First-principles data

- tetragonal IrHf4As (P4/mcc, No. 124), phosphorus atom occupying an arsenic lattice site, 1 in 4: r²SCAN N(E) within ~0.4 eV of E_F 0.782 states/eV per atom
- tetragonal Pb3Co11Si2 (P4/mmm, No. 123): r²SCAN N(E) within ~0.4 eV of E_F 0.623 states/eV per atom, spin polarization near E_F -45.61 %, maximum atom-resolved spin moment 2.010 μB
- trigonal In4Ag2Au3 (P3m1, No. 156): r2SCAN+SOC N(E) within ~0.4 eV of E_F 0.342 states/eV per atom
- triclinic BiLa6As3Te2 (P-1, No. 2), lutetium atom occupying a lanthanum lattice site (next to 3 As, 2 Bi and 1 Te), 1 in 18: r2SCAN+SOC N(E) within ~0.4 eV of E_F 0.378 states/eV per atom
- tetragonal Ni12Y (I4/mmm, No. 139), neutral hydrogen at an interstitial site, 26-atom cell: GGA-PBEsol N(E) within ~0.4 eV of E_F 1.511 states/eV per atom, spin polarization near E_F -45.28 %, net spin magnetization integrated over the cell 9.917 μB, maximum atom-resolved spin moment 0.490 μB
- rhombohedral Al2GaPt4Y (R-3m, No. 166): r2SCAN+D3(BJ)-ATM N(E) within ~0.4 eV of E_F 0.232 states/eV per atom
- cubic Fe4TaHf (F-43m, No. 216), neutral hafnium vacancy, 24-atom cell: HSE N(E) within ~0.4 eV of E_F 0.395 states/eV per atom, spin polarization near E_F 22.77 %, maximum atom-resolved spin moment 2.927 μB
- tetragonal BiSnLa6 (P4/mmm, No. 123), indium atom occupying a tin lattice site, 1 in 4: GGA-PBEsol N(E) within ~0.4 eV of E_F 1.202 states/eV per atom
- hexagonal Zr3HfN4 (P-6m2, No. 187), niobium atom occupying a hafnium lattice site, 1 in 4: r²SCAN N(E) within ~0.4 eV of E_F 0.272 states/eV per atom
- NbRhNi2 (Pmmn), Ru substituting for Rh, 1 in 8: HSEsol N(E) within ~0.4 eV of E_F 0.323 states/eV per atom
- orthorhombic CdZn2Co6Si3 (Cmmm, No. 65): GGA-PBEsol (remark: doubtful: it relaxed to a cell whose proportions differ from the given one's by over 8%) N(E) within ~0.4 eV of E_F 0.588 states/eV per atom, shear modulus (VRH average) 97.23 GPa, VRH-averaged elastic modulus E 250.0 GPa, maximum phonon frequency at Γ (simulation cell) 411.2 cm-1, mixing enthalpy with respect to P4/mmm Co2ZnSi and P4/mmm Co2CdSi 16.93 meV atom⁻¹, ν_H 0.286
- Ba8Pd3Cu (R-3m), In substituting for Pd, 1 in 6: rev-vdW-DF2 N(E) within ~0.4 eV of E_F 0.886 states/eV per atom
- monoclinic Al2CuPt2Ti (P2/m, No. 10), neutral titanium-on-platinum antisite defect (13-fold site), 36-atom cell: r2SCAN+SOC N(E) within ~0.4 eV of E_F 0.480 states/eV per atom
- tetragonal CaBa3 (P4/mmm, No. 123), neutral barium-on-calcium antisite defect, 32-atom cell: r²SCAN N(E) within ~0.4 eV of E_F 1.458 states/eV per atom
- hexagonal Ir3Ca5O12 (P-62m, No. 189): vdW-DF-cx N(E) within ~0.4 eV of E_F 0.536 states/eV per atom
- rhombohedral Al2Nb2Ti3C3 (R-3m, No. 166), neutral nitrogen at an interstitial site, 40-atom cell: HISS N(E) within ~0.4 eV of E_F 0.277 states/eV per atom